DFT results

Q: What does r2SCAN ΔSCF on r2SCAN+rVV10 geometries give for a C atom (in C2H5S; bonded to 2 H, C and S) of reacted EtSH (split into C2H5S (on La) and H (on O)) on (0001)-oriented hexagonal La$_{2}$O$_{3}$ with a hydroxylated surface carrying 10.0 OH sites per nm² (coverage 0.83 per nm²) (remark: its lab check passed, but had no case like this; one of several forms of this termination; the surface is metastable, as it has a lower form; other products may be lower; a little less sure, as it converged slowly)?
A: The C 1s core ionization energy (relative to the vacuum level of the surface with no adsorbate, calibrated using one experimental peak) is 289.08 eV.

Task: estimate the r2SCAN ΔSCF on r2SCAN+rVV10 geometries result for a C atom (in a molecule with no bond to the surface; bonded to 3 H and O) of intact adsorbed MeOH on hydroxylated α-Al$_{2}$O$_{3}$(0001) surface with 15.3 bridging OH groups per nm² (coverage 0.73 per nm²).
Answer: C 1s core ionization energy (relative to the vacuum level of the surface with no adsorbate, calibrated using one experimental peak) 291.06 eV